First-principles data

With SevenNet-0 (machine-learned potential), we obtain for the (11-20) surface of MgCdSSe (space group P3m1) (4.2 Å film) a surface formation energy of 0.31 J/m2.

Calculations on a neutral native platinum interstitial (Pt_i) in Pt2 Si3 (space group P63/mmc, No. 194) (30-atom cell, Pt-rich) with PBEsol yield an energy of formation of 0.86 eV.

With BLYP, we obtain for the (010) surface of Si2 Ti1 Zr1 (space group Pmc21, No. 26) (5.1 Å film) a work function of 3.28 eV.

Calculations on substitutional zirconium on the scandium site (ZrSc) in Al1 N2 Sc1 (space group R-3m, No. 166) (under +2% of biaxial strain in the (0001) plane ({111} on the underlying cubic axes), 1 in 8) with PBE (remark: doubtful: it includes the strain energy of another functional's geometry) yield a substitution energy E_sub of 0.41 eV.

With MACE-MPA-0 (machine-learned potential), we obtain for Ge2 Mo1 Si2 Ta1 (space group I41md, No. 109) a bulk modulus K of 180 GPa.

Experimentally, SnS (Pnma) has an ionisation energy of 4.71 eV (single crystal, 300 K, XPS). With WC, we obtain for the (010) surface of SnS (space group Pnma) (8.0 Å film) an E_vac − E_VBM of 5.13 eV.

With PBE, we obtain for Co substituting for Mn in KMn2As2 (space group I4/mmm) (1 in 10) a substitution energy E_sub of 0.11 eV.

Calculations on C3 N1 Nb4 (space group P-6m2, No. 187) with MACE-MPA-0 (machine-learned potential) yield a bulk modulus K of 319 GPa.

With SevenNet-0+D3(BJ) (machine-learned potential), we obtain for Ga2 In3 N8 Y3 (space group Cm, No. 8) a ΔHf of -0.68 eV/atom.

Calculations on the (11-20) surface of Cu1 Se2 Zn1 (space group R3m, No. 160) (7.8 Å film) with r2SCAN yield a near-Fermi-level density of states (DOS, window half-width ≈ 0.2 eV) of 0.531 states/eV per atom.

Calculations on Ga1 Ti1 (space group R-3m, No. 166) with r2SCAN yield a lattice constant a of 4.456 Å, a lattice constant c of 5.460 Å, a density of 6.239 g cm⁻³, an average nearest-neighbor distance of 2.729 Å and a mean interatomic distance between gallium and its 8 nearest neighbouring atoms of 2.729 Å.

With MACE-MPA-0 (machine-learned potential), we obtain for a neutral magnesium-on-tin antisite (MgSn) in Li1 Mg1 Pt1 Sn1 (space group F-43m, No. 216) (32-atom cell, from the pure elements) an energy of formation of 0.05 eV.